HSE run on double perovskite WCaSr2O6(10-1) surface (#14), top layer O, then O and O, from the bulk band edges finished: ionization potential = 7.1 eV
r²SCAN run on BiMg2VO6 (Pnma), (100) surface, ending in O over O and V, from the bulk band edges finished: ionization potential = 8.5 eV
HSE run on half-Heusler SnPdHf(100) surface, top layer Pd, then HfSn, from the bulk band edges finished: ionization potential = 4.2 eV
HSE run on Mn2Ba2OSe2F2(101) surface (#139), top layer Ba, then F, from the bulk band edges finished: ionization potential = 3.2 eV
HSE run on GaO (Imm2), (010) surface, ending in half a plane of O over Ga, from the bulk band edges finished: ionization potential = 7.7 eV
HSE run on BaAg2TiS4 (I222), (001) surface, ending in Ag over 2 S, from the bulk band edges finished: ionization potential = 5.2 eV
HSE run on GaMg2AgSe4(001) surface (#121), top layer half a plane of Mg, then 2 Se, from the bulk band edges finished: ionization potential = 7.4 eV
r²SCAN run on Gd2Cu(SO4)2(TeO3)2 (P-1), (001) surface, ending in Gd over O, from the bulk band edges finished: ionization potential = 6.5 eV
r²SCAN run on VCu3Te2Se2(021) surface (#35), top layer V, then Se, from the bulk band edges finished: ionization potential = 4.3 eV
HSE run on TiNa2F6(10-10) surface (#150), top layer F, then F, from the bulk band edges finished: ionization potential = 11.1 eV
r²SCAN+U run on orthorhombic CoSmO3(100) surface, top layer 2 O, then Sm, from the bulk band edges (remark: 4f levels left out) finished: ionization potential = 6.6 eV
HSE run on IrK2F6(0001) surface (#164), top layer K, then 3 F, from the bulk band edges finished: ionization potential = 6.7 eV
r²SCAN run on rock-salt NaH(110) surface, top layer NaH, then NaH, from the bulk band edges finished: ionization potential = 4.7 eV
r²SCAN run on TaNd3O7(110) surface (#20), top layer O, then 2 O, from the bulk band edges (remark: 4f levels left out) finished: ionization potential = 6.1 eV
HSE run on tetragonal Ruddlesden-Popper Hf2Sr3O7(101) surface, top layer half a plane of Sr, then O, Sr and O, from the bulk band edges finished: ionization potential = 5.0 eV
r²SCAN run on YVO4 (Cmcm), (010) surface, ending in half a plane of Y over 2 O, from the bulk band edges finished: ionization potential = 7.2 eV
HSE run on GeSi15(131) surface (#2), top layer GeSi15, then GeSi15, from the bulk band edges finished: ionization potential = 5.2 eV
HSE run on V2CaO4(001) surface (#20), top layer CaO, then O, from the bulk band edges finished: ionization potential = 3.6 eV
HSE run on CuMg2GaS4 (I-42m), (001) surface, ending in half a plane of Mg over 2 S, from the bulk band edges finished: ionization potential = 7.3 eV
r²SCAN+U run on Mn3Co2O8(100) surface (#31), top layer Mn (out of MnO), then O (out of MnO) and O, from the bulk band edges finished: ionization potential = 5.8 eV
r²SCAN+rVV10 run on AlCsCl4(100) surface (#62), top layer Cl, then Cs, from the bulk band edges finished: ionization potential = 7.4 eV
HSE run on Pb4Rb2O7(001) surface (#2), top layer 2 O, then Pb2O, from the bulk band edges finished: ionization potential = 5.7 eV
r²SCAN run on ZnBeGe2N4 (I-4), (101) surface, ending in half a plane of Zn over N, from the bulk band edges finished: ionization potential = 6.1 eV
r²SCAN run on AlInCu2Se4(101) surface (#82), top layer Cu, then Se and Cu, from the bulk band edges finished: ionization potential = 5.1 eV